DFT results

## TiCoAl2(11-20) (R-3m), film 5.5 angstroms in thickness
PET-OMat-S (machine-learned potential) results
surface energy σ: 1.52 J/m2

## magnesium hafnate (R-3), neutral antisite magnesium on the hafnium sublattice, supercell size: 70 atoms
DFT (r2SCAN) results
total magnetization of the cell: 2 Bohr magnetons
highest spin magnetic moment among all atomic sites: 0.384 Bohr magnetons